r2SCAN meta-GGA predicts that Zn4OTeS2 (space group P-42m, No. 111) has an average volume per atom of 19.3 Å3/atom.
DD-RSH-CAM gives Ge2LaNbO6 (space group R3, No. 146) a computed bandgap of 4.02 eV.
DFT (PBEsol) gives D022 VNi3 (ε_[001] = +1.6%, uniaxial) a density of states N(E) averaged over approximately EF ± 0.2 eV of 0.684 states/eV per atom, an average electron speed at the Fermi level of 2.716 10⁵ m/s, a strain energy Es of 2.003 meV per atom and a uniaxial stress σ (positive in tension) of 3.576 GPa.
r2SCAN+D3(BJ)-ATM predicts that Rb2NaAgTiSe4 (space group C222, No. 21) has an effective mass of electrons of 1.36 m₀.
PET-MAD-S 1.6 (machine-learned potential) predicts that Zr2MoAu (space group P4/mmm, No. 123) (+0.75% [100]/[001] shear strain) has a strain energy Es of 0.214 meV per atom and a stress in shear of 0.402 GPa.
r2SCAN meta-GGA gives Zr2N2Se (space group P-3m1, No. 164) an average volume per atom of 15.4 Å3/atom.
SevenNet-l3i5 (machine-learned potential) gives RuPd2PtGe2 (space group P-4m2, No. 115) an average volume per atom of 15.9 Å3/atom.
GW (G0W0 from PBEsol) predicts that CN2OS2 (space group P212121, No. 19) has a computed bandgap of 4.56 eV.